Crystal  Space group  System  Theory  Work function [eV]
Cr₂AlSe₄  Fd3̄m  (1 1 1) face, terminated by half a plane of Cr, with Al beneath  r2SCAN  4.3